Formula  Symmetry  Case  Method  Remark  Result  observed
AsClTa  R3m, no. 160  at 1 GPa  PBE+D3(BJ)  -  mean atomic volume 18.9 Å³ per atom  -
monoclinic Ge₂In₂O₇  -  at 1.5 GPa  HSE06@PBE  -  computed VBM–CBM gap 3.82 eV  Ge2In2O7 (C2/m) at ambient pressure: band gap = 4.43 eV
GaSbSe₂Te  -  two-dimensional structure, -0.5% biaxial strain in its plane  DFT (r2SCAN)  doubtful  ionization energy 4.41 eV  -
Zn3HgSSe2Te  Pm  -  PET-OMAD-S (machine-learned potential)  -  mean atomic volume 24.4 Å³ per atom  -